Simulation summary

Crystal & Space group & Functional & Remark & Net moment [μB/atom] \\
\hline
NiFe3O6 & P1 & r2SCAN+U & the magnetic order is undecided & 0.40 \\